First-principles data

crystal	functional	remark	thermochemical threshold energy at 0 K [eV]
the gas-phase ion-pair formation e⁻ + InCl2(OSiMe3) → InCl2⁻ + OSiMe3⁺ (rearranged) + e⁻	PBE0-D3(BJ)//ωB97X-D3(BJ)	not checked against measurements	6.33
gas-phase ion-pair formation e⁻ + RuCpCl → RuCp⁺ + Cl⁻ + e⁻	ωB97M-V//ωB97X-D3(BJ)	not checked against measurements	7.00
gas-phase negative ion formation via e⁻ + WClBr3 → WClBr2 + Br⁻	r2SCAN-D4//ωB97X-D3(BJ)	not checked against measurements	0.14
electron-induced heterolytic cleavage InFBr → InBr⁺ + F⁻ in the gas phase	ωB97M-V//ωB97X-D3(BJ)	not checked against measurements	8.65
gas-phase dissociative ionization e⁻ + RhMeCl2 → RhMeCl⁺ + Cl + 2 e⁻	B2GP-PLYP-D3(BJ)//ωB97X-D3(BJ)	not checked against measurements; a ground state's spin is unsure	11.62
gas-phase dissociative ionization e⁻ + SeMe(SH) → Se(SH) + CH3⁺ + 2 e⁻	B2GP-PLYP-D3(BJ)//ωB97X-D3(BJ)	not checked against measurements	12.08
gas-phase dissociative ionization e⁻ + SeHEt → SeH⁺ + C2H5 + 2 e⁻	ωB97M-V//ωB97X-D3(BJ)	not checked against measurements	12.35
gas-phase dissociative ionization e⁻ + AlMe(nBu) → Al(nBu) + CH3⁺ + 2 e⁻	B2GP-PLYP-D3(BJ)//ωB97X-D3(BJ)	not checked against measurements	11.67
gas-phase ion-pair formation e⁻ + InMe(O2CH) → InMe⁺ + O2CH⁻ + e⁻	PBE0-D3(BJ)//ωB97X-D3(BJ)	not checked against measurements	6.85
electron-induced heterolytic cleavage of gas-phase ZnS into the Zn cation and the S anion	PBE0-D3(BJ)//ωB97X-D3(BJ)	not checked against measurements	8.63
reaction WCl5(SH)(g) + e⁻ → WCl5⁺(g) + SH(g) + 2e⁻	r2SCAN-D4//ωB97X-D3(BJ)	not checked against measurements	9.94
gas-phase dissociative electron attachment e⁻ + W(NtBu)2(NMe2) → W(NtBu)(NMe2)⁻ + NtBu	ωB97M-V//ωB97X-D3(BJ)	not checked against measurements; a ground state's spin is unsure	4.57